Compound & System & Method & Remark & Result \\
\hline
gaseous PCl5 & name: phosphorus pentachloride & ωB97M-V//ωB97X-D3(BJ) & not checked against measurements & ionization energy (adiabatic, cation in loosely held pieces) 9.09 eV; electron affinity at the fixed neutral geometry 1.44 eV; adiabatic electron affinity 2.81 eV; anion vertical detachment energy 3.83 eV \\
gaseous IrCl(PF3) & name: chloro(trifluorophosphine)iridium & B2GP-PLYP-D3(BJ)//ωB97X-D3(BJ) & not checked against measurements & adiabatic ionization energy 8.79 eV; electron affinity at the fixed neutral geometry 3.29 eV; adiabatic electron affinity 3.57 eV; anion vertical detachment energy 3.84 eV \\
gaseous Mo(CO)3(CNMe) & name: tricarbonyl(methyl isocyanide)molybdenum & PBE0-D3(BJ)//ωB97X-D3(BJ) & not checked against measurements & adiabatic ionization energy 7.27 eV; electron affinity at the fixed neutral geometry 0.92 eV; adiabatic electron affinity 1.27 eV; anion vertical detachment energy 1.87 eV \\
gaseous H2O & name: water & CCSD(T)//ωB97X-D3(BJ) & not checked against measurements & adiabatic ionization energy 12.54 eV \\
gaseous GaMe2(iPr) & name: isopropyldimethylgallium & ωB97M-V//ωB97X-D3(BJ) & not checked against measurements & adiabatic ionization energy 7.72 eV \\
gaseous MoO2Cl(NEt2) & name: chloro(diethylamido)dioxomolybdenum & B2GP-PLYP-D3(BJ)//ωB97X-D3(BJ) & not checked against measurements; the ion is at best metastable & adiabatic ionization energy 8.81 eV \\
gaseous LaCl2I & name: dichloroiodolanthanum & CCSD(T)//ωB97X-D3(BJ) & not checked against measurements & adiabatic ionization energy 9.15 eV; adiabatic electron affinity 1.69 eV \\
gaseous FeH2(CO)4 & name: tetracarbonyldihydridoiron & r2SCAN-D4//ωB97X-D3(BJ) & not checked against measurements; a ground state's spin is unsure & adiabatic ionization energy (AIE) including structural rearrangement of the cation 8.77 eV \\
gaseous CHClI & name: chloroiodomethyl radical & B2GP-PLYP-D3(BJ)//ωB97X-D3(BJ) & - & adiabatic ionization energy 7.94 eV \\
gaseous Rh & name: rhodium atom & ωB97M-V//ωB97X-D3(BJ) & not checked against measurements; a ground state's spin is unsure; an atom's spin-orbit lowering may be too small & adiabatic ionization energy 7.11 eV \\
gaseous Re(OH)2 & name: dihydroxorhenium & r2SCAN-D4//ωB97X-D3(BJ) & not checked against measurements; a ground state's spin is unsure & adiabatic ionization energy 7.37 eV; electron affinity at the fixed neutral geometry 0.45 eV \\
gaseous IrF3 & name: iridium trifluoride & B2GP-PLYP-D3(BJ)//ωB97X-D3(BJ) & not checked against measurements; a ground state's spin is unsure & adiabatic ionization energy 10.74 eV; adiabatic electron affinity 2.95 eV; anion vertical detachment energy 3.43 eV \\
gaseous pyrazole & - & r2SCAN-D4//ωB97X-D3(BJ) & - & adiabatic ionization energy 9.12 eV \\
gaseous Ru(EtCp)2 & name: bis(ethylcyclopentadienyl)ruthenium & r2SCAN-D4//ωB97X-D3(BJ) & not checked against measurements & adiabatic ionization energy 6.79 eV \\
gaseous AlFI & name: fluoroiodoaluminium & r2SCAN-D4//ωB97X-D3(BJ) & - & adiabatic ionization energy 7.90 eV \\
gaseous BHI & name: hydridoiodoboron & CCSD(T)//ωB97X-D3(BJ) & - & adiabatic ionization energy 7.25 eV \\
gaseous imidazole & - & r2SCAN-D4//ωB97X-D3(BJ) & - & adiabatic ionization energy 8.60 eV \\
gaseous SnCl3(OSiH3) & name: trichloro(siloxo)tin & ωB97M-V//ωB97X-D3(BJ) & not checked against measurements; the ion is at best metastable & adiabatic ionization energy 10.53 eV \\
gaseous LaFCl & name: chlorofluorolanthanum & ωB97M-V//ωB97X-D3(BJ) & not checked against measurements & adiabatic ionization energy 5.71 eV \\
gaseous LaCp & name: (cyclopentadienyl)lanthanum & ωB97M-V//ωB97X-D3(BJ) & not checked against measurements; a ground state's spin is unsure; spin-contaminated & adiabatic ionization energy 4.76 eV; electron affinity at the fixed neutral geometry 0.52 eV; adiabatic electron affinity 0.56 eV \\
gaseous GeH4 & name: germane & CCSD(T)//ωB97X-D3(BJ) & not checked against measurements & adiabatic ionization energy (AIE) including structural rearrangement of the cation 10.39 eV \\
gaseous AlH2Me & name: dihydrido(methyl)aluminium & r2SCAN-D4//ωB97X-D3(BJ) & - & adiabatic ionization energy 9.37 eV \\
gaseous WI3 & name: tungsten triiodide & B2GP-PLYP-D3(BJ)//ωB97X-D3(BJ) & not checked against measurements; a ground state's spin is unsure & adiabatic ionization energy 7.40 eV \\
gaseous CHFBr2 & name: dibromofluoromethane & CCSD(T)//ωB97X-D3(BJ) & not checked against measurements & adiabatic ionization energy (AIE) including structural rearrangement of the cation 10.40 eV; adiabatic electron affinity (optimised anion fragmented but still loosely held together) 1.04 eV; vertical detachment energy of the anion (weakly bound fragments) 3.82 eV \\
gaseous GeFI & name: fluoroiodogermylene & PBE0-D3(BJ)//ωB97X-D3(BJ) & not checked against measurements & adiabatic ionization energy 9.38 eV; adiabatic electron affinity 1.45 eV \\
gaseous Hf(OEt) & name: ethoxohafnium & CCSD(T)//ωB97X-D3(BJ) & not checked against measurements; spin-contaminated & adiabatic ionization energy 6.05 eV \\
gaseous GaH2(NHMe) & name: dihydrido(methylamido)gallium & ωB97M-V//ωB97X-D3(BJ) & not checked against measurements & adiabatic ionization energy 8.37 eV \\
gaseous Ge(GeH3)Cl3 & name: trichloro(germyl)germane & PBE0-D3(BJ)//ωB97X-D3(BJ) & not checked against measurements & adiabatic ionization energy 9.68 eV; electron affinity at the fixed neutral geometry 0.37 eV; adiabatic electron affinity 1.51 eV; anion vertical detachment energy 3.26 eV \\
gaseous NH2 & name: amino radical & B2GP-PLYP-D3(BJ)//ωB97X-D3(BJ) & - & adiabatic ionization energy 11.08 eV \\
gaseous PtF3 & name: platinum trifluoride & ωB97M-V//ωB97X-D3(BJ) & not checked against measurements; a ground state's spin is unsure & adiabatic ionization energy 11.76 eV \\
gaseous ZrF4 & name: zirconium tetrafluoride & B2GP-PLYP-D3(BJ)//ωB97X-D3(BJ) & not checked against measurements & adiabatic ionization energy 14.03 eV; adiabatic electron affinity 0.55 eV; anion vertical detachment energy 1.83 eV \\
gaseous NI2 & name: nitrogen diiodide & PBE0-D3(BJ)//ωB97X-D3(BJ) & not checked against measurements; a ground state's spin is unsure & adiabatic ionization energy 8.84 eV \\